Relaxed structures from a DFT study of Zn on Ag's site at the 1/2⟨110⟩ edge dislocation in Ag (Fm-3m)

They can include metastable forms and reference structures, such as a clean host or a free molecule. Learned potentials proposed many of the starting structures, and made any amorphous part.

The defect in the perfect supercell (Ag287Zn), relaxed in PBEsol with the first 48 atoms held:
288
Lattice="22.9323 0 0 11.4661 21.0646 0 0 0 9.93" pbc="T T T"
Ag 5.733 7.022 0
Ag 8.6 7.022 0
Ag 11.466 7.022 0
Ag 14.333 7.022 0
Ag 10.033 2.341 0.828
Ag 18.633 9.362 0.828
Ag 21.499 9.362 0.828
Ag 24.366 9.362 0.828
Ag 21.499 16.384 0.828
Ag 8.6 4.681 1.655
Ag 11.466 4.681 1.655
Ag 20.066 11.703 1.655
Ag 22.932 11.703 1.655
Ag 10.033 0 2.483
Ag 7.166 7.022 2.483
Ag 10.033 7.022 2.483
Ag 12.899 7.022 2.483
Ag 21.499 14.043 2.483
Ag 17.199 9.362 3.31
Ag 20.066 9.362 3.31
Ag 22.932 9.362 3.31
Ag 25.799 9.362 3.31
Ag 10.033 4.681 4.138
Ag 21.499 11.703 4.138
Ag 5.733 7.022 4.965
Ag 8.6 7.022 4.965
Ag 11.466 7.022 4.965
Ag 14.333 7.022 4.965
Ag 10.033 2.341 5.793
Ag 18.633 9.362 5.793
Ag 21.499 9.362 5.793
Ag 24.366 9.362 5.793
Ag 21.499 16.384 5.793
Ag 8.6 4.681 6.62
Ag 11.466 4.681 6.62
Ag 20.066 11.703 6.62
Ag 22.932 11.703 6.62
Ag 10.033 0 7.448
Ag 7.166 7.022 7.448
Ag 10.033 7.022 7.448
Ag 12.899 7.022 7.448
Ag 21.499 14.043 7.448
Ag 17.199 9.362 8.275
Ag 20.066 9.362 8.275
Ag 22.932 9.362 8.275
Ag 25.799 9.362 8.275
Ag 10.033 4.681 9.103
Ag 21.499 11.703 9.103
Ag 8.598 0 0
Ag 11.466 0 0.001
Ag 14.335 -0.001 0
Ag 17.2 7.02 0
Ag 20.066 7.02 0.001
Ag 22.932 7.02 0.001
Ag 25.798 7.02 0
Ag 14.333 14.043 -0.001
Ag 17.199 14.044 -0.001
Ag 20.065 14.044 0
Ag 22.932 14.044 0.001
Ag 25.799 14.044 0.001
Ag 28.665 14.043 0
Ag 14.325 21.06 0
Ag 28.672 21.062 0
Ag 1.428 2.333 0.826
Ag 4.297 2.338 0.826
Ag 7.165 2.34 0.827
Ag 12.9 2.34 0.828
Ag 15.768 2.339 0.828
Ag 18.636 2.334 0.827
Ag 21.498 2.332 0.827
Ag 7.167 9.363 0.827
Ag 10.033 9.364 0.827
Ag 12.899 9.363 0.827
Ag 15.766 9.362 0.827
Ag 27.232 9.362 0.827
Ag 10.034 16.407 0.811
Ag 12.903 16.38 0.83
Ag 15.765 16.384 0.828
Ag 18.632 16.384 0.828
Ag 24.366 16.384 0.828
Ag 27.233 16.384 0.829
Ag 30.094 16.381 0.83
Ag 11.452 18.724 1.635
Ag 31.546 18.725 1.635
Ag 2.865 4.678 1.655
Ag 5.732 4.68 1.655
Ag 14.333 4.68 1.655
Ag 17.2 4.679 1.655
Ag 20.066 4.677 1.656
Ag 22.931 4.677 1.656
Ag 8.6 11.706 1.654
Ag 11.466 11.706 1.653
Ag 14.333 11.703 1.654
Ag 17.199 11.703 1.655
Ag 25.799 11.703 1.655
Ag 28.665 11.703 1.654
Ag 14.324 18.723 1.653
Ag 17.195 18.724 1.655
Ag 20.064 18.724 1.655
Ag 22.933 18.724 1.655
Ag 25.803 18.724 1.656
Ag 28.673 18.724 1.654
Ag 4.297 -0.002 2.481
Ag 7.165 -0.001 2.482
Ag 12.9 -0.001 2.483
Ag 15.767 -0.001 2.482
Ag 21.499 0.002 2.49
Ag 4.299 7.021 2.482
Ag 15.766 7.021 2.482
Ag 18.633 7.02 2.483
Ag 21.498 7.02 2.483
Ag 24.365 7.02 2.483
Ag 12.9 14.043 2.483
Ag 15.765 14.044 2.482
Ag 18.632 14.044 2.483
Ag 24.366 14.044 2.483
Ag 27.233 14.045 2.483
Ag 30.099 14.043 2.483
Ag 10.034 14.05 2.478
Ag 12.893 21.059 2.481
Ag 30.104 21.061 2.482
Ag 2.864 2.338 3.309
Ag 5.732 2.339 3.309
Ag 8.599 2.34 3.31
Ag 11.466 2.341 3.311
Ag 14.333 2.34 3.311
Ag 17.201 2.339 3.309
Ag 20.066 2.339 3.313
Ag 22.931 2.338 3.313
Ag 5.733 9.363 3.31
Ag 8.6 9.364 3.309
Ag 11.466 9.364 3.309
Ag 14.333 9.362 3.31
Ag 11.465 16.387 3.304
Ag 14.332 16.385 3.313
Ag 17.198 16.384 3.31
Ag 20.066 16.384 3.31
Ag 22.933 16.384 3.311
Ag 25.8 16.384 3.311
Ag 28.667 16.386 3.314
Ag 31.533 16.388 3.303
Ag 4.299 4.68 4.138
Ag 7.166 4.681 4.137
Ag 12.9 4.681 4.138
Ag 15.767 4.68 4.138
Ag 18.632 4.681 4.138
Ag 21.499 4.679 4.14
Ag 24.366 4.681 4.139
Ag 7.167 11.704 4.137
Ag 10.033 11.705 4.136
Ag 12.9 11.703 4.137
Ag 15.766 11.704 4.138
Ag 18.633 11.703 4.137
Ag 24.366 11.703 4.138
Ag 27.233 11.704 4.138
Ag 12.892 18.724 4.138
Ag 15.761 18.724 4.138
Ag 18.631 18.725 4.137
Ag 21.499 18.724 4.138
Ag 24.368 18.724 4.139
Ag 27.237 18.725 4.138
Ag 30.106 18.725 4.138
Ag 32.965 18.724 4.138
Ag 2.865 -0.002 4.962
Ag 5.732 0 4.965
Ag 8.599 0 4.965
Ag 11.466 0 4.965
Ag 14.334 0 4.966
Ag 17.2 -0.001 4.963
Ag 17.199 7.022 4.966
Ag 20.066 7.021 4.966
Ag 22.932 7.021 4.966
Ag 25.799 7.022 4.966
Ag 8.601 14.046 4.962
Ag 11.466 14.045 4.963
Ag 14.332 14.045 4.966
Ag 17.199 14.044 4.965
Ag 20.066 14.044 4.965
Ag 22.933 14.044 4.966
Ag 25.8 14.045 4.966
Ag 28.668 14.046 4.967
Ag 11.465 21.061 4.973
Ag 31.534 21.061 4.972
Ag 1.433 2.341 5.793
Ag 4.299 2.34 5.792
Ag 7.166 2.34 5.793
Ag 12.9 2.34 5.793
Ag 15.767 2.34 5.793
Ag 18.632 2.341 5.793
Ag 21.498 2.334 5.797
Ag 7.167 9.363 5.793
Ag 10.034 9.364 5.792
Ag 12.899 9.363 5.793
Ag 15.766 9.364 5.793
Ag 27.233 9.363 5.793
Ag 10.033 16.382 5.786
Ag 12.895 16.388 5.794
Ag 15.765 16.385 5.793
Ag 18.632 16.385 5.793
Ag 24.367 16.384 5.794
Ag 27.235 16.386 5.795
Ag 30.105 16.389 5.795
Ag 2.867 4.681 6.621
Ag 5.733 4.681 6.62
Ag 14.333 4.681 6.62
Ag 17.199 4.681 6.621
Ag 20.066 4.678 6.622
Ag 22.932 4.678 6.622
Ag 8.601 11.707 6.619
Ag 11.466 11.707 6.619
Ag 14.332 11.706 6.621
Ag 17.199 11.704 6.62
Ag 25.8 11.704 6.621
Ag 28.667 11.706 6.621
Ag 11.452 18.724 6.642
Ag 14.326 18.724 6.622
Ag 17.195 18.725 6.62
Ag 20.065 18.725 6.62
Ag 22.934 18.724 6.621
Ag 25.803 18.724 6.621
Ag 28.674 18.725 6.623
Ag 31.546 18.724 6.641
Ag 1.438 0.003 7.446
Ag 4.3 0 7.447
Ag 7.166 0 7.448
Ag 12.9 0 7.448
Ag 15.767 0 7.448
Ag 18.629 0.004 7.446
Ag 4.3 7.022 7.448
Ag 15.766 7.023 7.448
Ag 18.633 7.021 7.448
Ag 21.499 7.02 7.449
Ag 24.365 7.02 7.448
Ag 15.764 14.045 7.448
Ag 18.632 14.044 7.447
Ag 24.367 14.044 7.449
Ag 27.235 14.046 7.449
Ag 10.034 14.052 7.448
Ag 12.896 14.05 7.449
Ag 30.104 14.051 7.449
Ag 32.965 21.042 7.465
Ag 2.867 2.341 8.276
Ag 5.733 2.34 8.274
Ag 8.6 2.341 8.275
Ag 11.467 2.34 8.276
Ag 14.333 2.34 8.276
Ag 17.199 2.341 8.277
Ag 20.067 2.333 8.277
Ag 22.93 2.333 8.277
Ag 5.734 9.364 8.275
Ag 8.6 9.364 8.274
Ag 11.466 9.364 8.274
Ag 14.332 9.364 8.275
Ag 11.453 16.406 8.282
Ag 14.326 16.387 8.275
Ag 17.197 16.385 8.276
Ag 20.066 16.384 8.275
Ag 22.934 16.384 8.276
Ag 25.803 16.385 8.277
Ag 28.673 16.389 8.276
Ag 31.547 16.407 8.282
Ag 4.3 4.681 9.103
Ag 7.167 4.681 9.103
Ag 12.899 4.681 9.103
Ag 15.766 4.681 9.103
Ag 18.634 4.678 9.103
Ag 21.499 4.678 9.104
Ag 24.364 4.677 9.104
Ag 7.168 11.707 9.102
Ag 10.033 11.707 9.102
Ag 12.898 11.706 9.102
Ag 15.766 11.703 9.102
Ag 18.633 11.703 9.102
Ag 24.366 11.703 9.103
Ag 27.232 11.703 9.102
Ag 12.871 18.724 9.103
Ag 15.757 18.724 9.103
Ag 18.629 18.724 9.103
Ag 21.499 18.724 9.103
Ag 24.369 18.724 9.103
Ag 27.241 18.724 9.103
Ag 30.128 18.725 9.103
Zn 32.965 18.724 9.103
Ag 5.729 -0.001 9.929
Ag 8.602 14.051 9.929
Ag 11.465 14.051 9.928
Ag 11.452 21.041 9.924
Ag 31.545 21.042 9.924
